Calculated properties

## Ca10CuAg (I4/mmm), -1.2% biaxial strain in the (110) plane
PET-OMat-S (machine-learned potential) results
remark: without LO-TO splitting
top zone-centre optical mode: 180 1/cm

## ZrNbVN3 (Cm)
DFT (LDA) results
N(E) within ~0.2 eV of E$_{F}$: 0.535 states/eV per atom

## ordered Hf$_{0.5}$Zr$_{0.5}$WGe (I4mm)
MS0 results
N(E) within ~0.2 eV of E$_{F}$: 0.469 states/eV per atom

## beta-Bi$_{2}$Ti$_{4}$O$_{11}$, +1% axial strain in the [010] direction
hybrid DFT (HSE06) results
remark: without LO-TO splitting
top zone-centre optical mode: 917 1/cm

## Pt$_{2}$In$_{2}$B (Immm)
DFT (PBEsol) results
enthalpy of formation: -0.20 eV atom⁻¹

## ordered Cs$_{0.5}$Rb$_{0.25}$K$_{0.25}$H (Cmmm)
r²SCAN+D3(BJ) results
remark: doubtful
hole effective mass m$_{h}$* harmonically averaged over directions: 0.747 m_e

## W$_{3}$Te$_{5}$S (Cm)
rVV10 results
remark: without LO-TO splitting
top zone-centre optical mode: 340 1/cm

## Hf2Zr2C (P-3m1)
rMS-RPBEl results
enthalpy of formation: -0.42 eV atom⁻¹

## cubic BaFeO$_{3}$ (Pm-3m)
DFT (r2SCAN) results
N(E) within ~0.2 eV of E$_{F}$: 0.120 states/eV per atom
degree of spin polarisation around E$_{F}$: 80.97 %
maximum local spin moment: 3.404 Bohr magnetons

## Al$_{3}$P$_{2}$As (Imm2), under 3 GPa pressure
GFN1-xTB (tight binding) results
volume: 20.6 Å³ per atom

## TiZrSnS6 (Cm), +0.8% biaxial strain in the (001) plane
r²SCAN+D3(BJ) results
strain energy E$_{s}$: 0.806 meV atom⁻¹
⟨σ$_{∥}$⟩ (tension positive): 0.723 GPa

## Cu$_{3}$AsTe$_{4}$ (I-42m)
PET-OMat-S (machine-learned potential) results
bulk modulus B: 53 GPa